Calculated properties

According to r2SCAN+rVV10, the band of the antisymmetric C-H stretch of CH3 bonded to N (the 3rd highest in wavenumber of 3 such; 2 modes per cell) at the reacting site after the step O-H* + O-Hf(C5H5)(NMe2)2* → (O)2Hf(C5H5)(NMe2)* + HNMe2 (earlier: HfCp(NMe2)3 binds at O-H and loses NMe2 as HNMe2) on amorphous SiO₂ surface carrying 4.1 × 10¹⁴ OH/cm² (1.5 nm² supercell) (remark: one small patch, and a learned potential made the glass; the product may have lower forms) has a mean length of the stretching bonds of 1.098 Å and a Cartesian force constant between the bond's two atoms (along the bond) of 28.3 eV/Å².